DFT results

Crystal	Symmetry	System	Theory	Crystal density [g/cc]	Cohesive energy of the solid [eV/atom]	Total density of states (TDOS) at EF [per eV per atom]
cubic IrCu63	Fm-3m	no spin	DFT-r2SCAN	9.46	3.94	0.266